At the PBEsol level, tetragonal ordered YSc₀.₅In₀.₅N₂ (1 1 0) (No. 99) (11.9 Å film) shows a surface energy σ of 0.98 J m-2.
According to r2SCAN, alpha-NaFeO2-type potassium bismuth disulfide (11-20) (8.3 Å film) has a surface energy σ of 0.32 J m-2.
According to r2SCAN, orthorhombic CrTiZrN₃ (0 1 0) (No. 44) (4.4 Å film) (remark: doubtful: it includes the strain energy of another functional's geometry) has a surface energy σ of 1.25 J m-2.
At the PET-OMat-S (machine-learned potential) level, tetragonal Ni₂Au₃Al₃ (1 1 0) (No. 99) (4.6 Å film) shows a surface energy σ of 0.81 J m-2.
According to PET-OMAD-S (machine-learned potential), the (111) surface of Cu2O (Pn-3m) (5.0 Å film) has a surface energy σ of 0.86 J m-2.
According to PBEsol, orthorhombic PdNiGeSi (0 1 0) (No. 31) (10.9 Å film) has a surface energy σ of 1.61 J m-2.
According to PET-OMAD-S (machine-learned potential), AlB2-type scandium diboride (11-20) (7.8 Å film) has a surface energy σ of 3.13 J m-2.
According to PET-OMat-S (machine-learned potential), trigonal InGaNAs (11-20) (No. 156) (5.6 Å film) has a surface energy σ of 0.56 J m-2.